Simulation summary

With r2SCAN with HSE06 band edges, we obtain for S vacancy in Zn3P2S8 in P-4n2 (site 8i at 0.03 0.24 0.37) (remark: further charges may be stable) an emission FWHM at 300 K for electron capture in charge state +1 of 0.56 eV.
With HSE, we obtain for Cu on Nb's site in CuNbO3 in P21/c an E(2−/3−) - E_VBM of 1.06 eV and an E_CBM - E(2−/3−) of 0.76 eV.